Compound, Case, Theory, Remark, Result
third intermediate in the aqueous cleavage of the Ge-O bond of GeCl3-OGeH3 (a cluster model of GeO2) by acid hydrolysis with H3O⁺, "3 further explicit waters, etchant at 1 mol/L, associative path; at this point: adduct", B3LYP-D4/C-PCM, -, d(Ge–O) for the bond to the leaving group 1.994 Å
third transition state in the aqueous cleavage of the Ge-O bond of Ge(OH)3-OSi(OH)3 (a cluster model of SiGe's oxide) by water, "3 further explicit waters, in pure water, associative path; at this point: H transfer", B3LYP-D4/C-PCM, -, d(Ge–O) for the bond to the leaving group 2.022 Å; abs(ν_imag) 627 cm⁻¹
the second intermediate in the aqueous cleavage of the Ge-O bond of GeCl2(OH)-OGeH3 (a cluster model of GeO2) by HCl, "3 further explicit waters, etchant at 1 mol/L, its parts already together, associative path; at this point: adduct", B3LYP-D4/C-PCM, -, d(Ge–O) for the bond to the leaving group 1.963 Å
Ge(OH)2F-OGe(OH)3 dissolved in water, before any attack on the bond shown by the dash, B3LYP-D4/C-PCM, -, d(Ge–O) for the bond to the leaving group 1.763 Å
GeF3-OSiH3 dissolved in water, before any attack on the bond shown by the dash, B3LYP-D4/C-PCM, -, d(Ge–O) for the bond to the leaving group 1.712 Å
the second transition state in the aqueous cleavage of the Ge-O bond of Ge(OH)2F-OGe(OH)3 (a cluster model of GeO2) by HF2⁻, "3 further explicit waters, etchant at 1 mol/L, associative path; at this point: Ge-F forms and H transfer", B3LYP-D4/C-PCM, -, d(Ge–O) for the bond to the leaving group 1.845 Å; abs(ν_imag) 83 cm⁻¹; Ge-F distance (forming bond) 2.647 Å; entering group–reaction centre–leaving group angle 77 °
second intermediate in the aqueous cleavage of the Ge-O bond of Ge(OH)3-OH by HCl, "3 further explicit waters, etchant at 1 mol/L, its parts already together, associative path; at this point: adduct", B3LYP-D4/C-PCM, -, d(Ge–O) for the bond to the leaving group 1.960 Å; Ge–Cl bond distance (new bond) 2.360 Å; angle between the newly formed bond and the leaving-group bond 178 °
the first intermediate in the aqueous cleavage of the Ge-O bond of Ge(OH)3-OGe(OH)3 (a cluster model of GeO2) by HF with H3O⁺, "3 further explicit waters, etchant at 1 mol/L, its parts already together, associative path; at this point: adduct", B3LYP-D4/C-PCM, -, d(Ge–O) for the bond to the leaving group 1.801 Å; Ge–F bond distance (new bond) 1.939 Å; angle between the newly formed bond and the leaving-group bond 89 °
first intermediate in the aqueous cleavage of the Ge-O bond of GeH(GeH3)2-OH (a cluster model of germanium) by HF2⁻, "3 further explicit waters, etchant at 1 mol/L, associative path; at this point: adduct", B3LYP-D4/C-PCM, -, d(Ge–O) for the bond to the leaving group 2.007 Å; Ge–F bond distance (new bond) 2.185 Å; angle between the newly formed bond and the leaving-group bond 174 °
second intermediate in the cleavage of the Ge–O bond of the GeO2 cluster model GeF3-OGe(OH)3 by HF2⁻ in aqueous solution, "3 further explicit waters, etchant at 1 mol/L, associative path; at this point: adduct", B3LYP-D4/C-PCM, -, d(Ge–O) for the bond to the leaving group 1.856 Å
first intermediate in the aqueous cleavage of the Ge-O bond of Ge(OH)3-OGe(OH)3 (a cluster model of GeO2) by two HF, "3 further explicit waters, etchant at 1 mol/L, its parts already together, associative path; at this point: adduct", B3LYP-D4/C-PCM, -, d(Ge–O) for the bond to the leaving group 1.886 Å; Ge–F bond distance (new bond) 1.861 Å; angle between the newly formed bond and the leaving-group bond 178 °
first intermediate in the aqueous cleavage of the Ge-O bond of Ge(OH)2F-OSiH3 (a cluster model of SiGe's oxide) by H3PO4, "3 further explicit waters, etchant at 1 mol/L, associative path; at this point: adduct", B3LYP-D4/C-PCM, -, d(Ge–O) for the bond to the leaving group 1.806 Å
second transition state in the aqueous cleavage of the Ge-O bond of GeH3-OH by HF with H3O⁺, "3 further explicit waters, etchant at 1 mol/L, its parts already together, associative path; at this point: Ge-O breaks", B3LYP-D4/C-PCM, -, d(Ge–O) for the bond to the leaving group 3.377 Å; abs(ν_imag) 44 cm⁻¹
initial intermediate in aqueous-phase Ge–O bond breaking by HF in the Ge(OGeH3)(OH)2–OGeH3 cluster model of GeO2, "3 further explicit waters, etchant at 1 mol/L, associative path; at this point: adduct", B3LYP-D4/C-PCM, -, d(Ge–O) for the bond to the leaving group 1.877 Å; Ge–F bond distance (new bond) 1.899 Å; angle between the newly formed bond and the leaving-group bond 176 °
"TS1 (aqueous Ge–O cleavage by OH⁻, Ge(OH)2F-OGe(OH)3 cluster model of GeO2)", "3 further explicit waters, etchant at 1 mol/L, associative path; at this point: Ge-O forms and H transfer", B3LYP-D4/C-PCM, -, d(Ge–O) for the bond to the leaving group 1.760 Å; abs(ν_imag) 99 cm⁻¹; Ge-O distance (forming bond) 2.408 Å; entering group–reaction centre–leaving group angle 85 °
"transition state 3 of the Ge(OH)F2-OGe(OH)3 + HF2⁻ reaction in water (Ge–O scission pathway, cluster model of GeO2)", "3 further explicit waters, etchant at 1 mol/L, associative path; at this point: H transfer", B3LYP-D4/C-PCM, -, d(Ge–O) for the bond to the leaving group 1.957 Å; abs(ν_imag) 597 cm⁻¹
the second transition state in the aqueous cleavage of the Ge-O bond of GeCl2(OH)-OGeH3 (a cluster model of GeO2) by HF, "3 further explicit waters, etchant at 1 mol/L, associative path; at this point: H transfer", B3LYP-D4/C-PCM, -, d(Ge–O) for the bond to the leaving group 1.840 Å; abs(ν_imag) 284 cm⁻¹
first transition state in the aqueous cleavage of the Ge-O bond of Ge(OH)3-OGe(OH)3 (a cluster model of GeO2) by acid hydrolysis with H3O⁺, "3 further explicit waters, etchant at 1 mol/L, associative path; at this point: Ge-O forms", B3LYP-D4/C-PCM, -, d(Ge–O) for the bond to the leaving group 1.774 Å; abs(ν_imag) 78 cm⁻¹; Ge-O distance (forming bond) 2.749 Å; entering group–reaction centre–leaving group angle 176 °
the first intermediate in the aqueous cleavage of the Ge-O bond of Ge(OH)3-OSi(OH)3 (a cluster model of SiGe's oxide) by HF with H3O⁺, "3 further explicit waters, etchant at 1 mol/L, its parts already together, associative path; at this point: adduct", B3LYP-D4/C-PCM, -, d(Ge–O) for the bond to the leaving group 1.896 Å; Ge–F bond distance (new bond) 1.865 Å; angle between the newly formed bond and the leaving-group bond 178 °
first transition state in the aqueous cleavage of the Ge-O bond of Ge(OH)3-OSiH3 (a cluster model of SiGe's oxide) by water, "3 further explicit waters, in pure water, associative path; at this point: Ge-O forms", B3LYP-D4/C-PCM, -, d(Ge–O) for the bond to the leaving group 1.770 Å; abs(ν_imag) 39 cm⁻¹; Ge-O distance (forming bond) 2.746 Å; entering group–reaction centre–leaving group angle 176 °
the first transition state in the aqueous cleavage of the Ge-O bond of Ge(OH)3-OGeH3 (a cluster model of GeO2) by H2O2 (keeping its O-O bond), "3 further explicit waters, etchant at 1 mol/L, associative path; at this point: Ge-O forms", B3LYP-D4/C-PCM, the vibrations don't confirm a saddle, d(Ge–O) for the bond to the leaving group 1.773 Å; Ge-O distance (forming bond) 2.341 Å; entering group–reaction centre–leaving group angle 79 °
third intermediate in the aqueous cleavage of the Ge-O bond of Ge(OH)3-OSiH3 (a cluster model of SiGe's oxide) by NH3, "3 further explicit waters, etchant at 1 mol/L, associative path; at this point: adduct", B3LYP-D4/C-PCM, -, d(Ge–O) for the bond to the leaving group 2.171 Å; Ge–N bond distance (new bond) 2.061 Å; angle between the newly formed bond and the leaving-group bond 84 °
second transition state in the aqueous cleavage of the Ge-O bond of Ge(OH)2F-OSiH3 (a cluster model of SiGe's oxide) by HF2⁻, "3 further explicit waters, etchant at 1 mol/L, associative path; at this point: Ge-F forms and H transfer", B3LYP-D4/C-PCM, -, d(Ge–O) for the bond to the leaving group 1.809 Å; abs(ν_imag) 155 cm⁻¹; Ge-F distance (forming bond) 2.461 Å; entering group–reaction centre–leaving group angle 175 °
the second transition state in the aqueous cleavage of the Ge-O bond of Ge(OH)3-OGeH3 (a cluster model of GeO2) by acid hydrolysis with H3O⁺, "3 further explicit waters, etchant at 1 mol/L, associative path; at this point: Ge-O breaks and 2 H transfers", B3LYP-D4/C-PCM, -, d(Ge–O) for the bond to the leaving group 2.104 Å; abs(ν_imag) 512 cm⁻¹
third intermediate in the aqueous cleavage of the Ge-O bond of Ge(OH)F2-OGe(OH)3 (a cluster model of GeO2) by HCl, "3 further explicit waters, etchant at 1 mol/L, its parts already together, associative path; at this point: adduct", B3LYP-D4/C-PCM, -, d(Ge–O) for the bond to the leaving group 2.042 Å; Ge–Cl bond distance (new bond) 2.261 Å; angle between the newly formed bond and the leaving-group bond 91 °
the first intermediate in the aqueous cleavage of the Ge-O bond of GeCl3-OGeH3 (a cluster model of GeO2) by F⁻, "3 further explicit waters, etchant at 1 mol/L, associative path; at this point: adduct", B3LYP-D4/C-PCM, -, d(Ge–O) for the bond to the leaving group 1.795 Å; Ge–F bond distance (new bond) 1.853 Å; angle between the newly formed bond and the leaving-group bond 90 °
second intermediate in the aqueous cleavage of the Ge-O bond of Ge(OH)3-OSiH3 (a cluster model of SiGe's oxide) by HCl, "3 further explicit waters, etchant at 1 mol/L, its parts already together, associative path; at this point: adduct", B3LYP-D4/C-PCM, -, d(Ge–O) for the bond to the leaving group 2.029 Å; Ge–Cl bond distance (new bond) 2.296 Å; angle between the newly formed bond and the leaving-group bond 179 °
"TS1 (GeCl2(OH)-OGeH3 + HF, Ge–O cleavage, GeO2 cluster model, aq.)", "3 further explicit waters, etchant at 1 mol/L, associative path; at this point: Ge-F forms and 2 H transfers", B3LYP-D4/C-PCM, -, d(Ge–O) for the bond to the leaving group 1.757 Å; abs(ν_imag) 159 cm⁻¹; Ge-F distance (forming bond) 2.430 Å; entering group–reaction centre–leaving group angle 81 °
intermediate in the aqueous cleavage of the Ge-O bond of Ge(OH)3-OSiH3 (a cluster model of SiGe's oxide) by H2PO4⁻, "3 further explicit waters, etchant at 1 mol/L, associative path; at this point: adduct", B3LYP-D4/C-PCM, -, d(Ge–O) for the bond to the leaving group 1.874 Å
the first transition state in the aqueous cleavage of the Ge-O bond of Ge(OH)3-OGe(OH)3 (a cluster model of GeO2) by acetic acid, "3 further explicit waters, etchant at 1 mol/L, associative path; at this point: Ge-O forms", B3LYP-D4/C-PCM, -, d(Ge–O) for the bond to the leaving group 1.771 Å; abs(ν_imag) 43 cm⁻¹; Ge-O distance (forming bond) 2.810 Å; entering group–reaction centre–leaving group angle 81 °
"TS1 (Ge(OH)F2-OGe(OH)3 + HCl, Ge–O cleavage, GeO2 cluster model, aq.)", "3 further explicit waters, etchant at 1 mol/L, its parts already together, associative path; at this point: Ge-Cl forms", B3LYP-D4/C-PCM, -, d(Ge–O) for the bond to the leaving group 1.742 Å; abs(ν_imag) 59 cm⁻¹; Ge-Cl distance (forming bond) 3.115 Å; entering group–reaction centre–leaving group angle 82 °
second intermediate in the aqueous cleavage of the Ge-O bond of Ge(OH)3-OSi(OH)3 (a cluster model of SiGe's oxide) by acid hydrolysis with H3O⁺, "3 further explicit waters, etchant at 1 mol/L, associative path; at this point: adduct", B3LYP-D4/C-PCM, -, d(Ge–O) for the bond to the leaving group 2.158 Å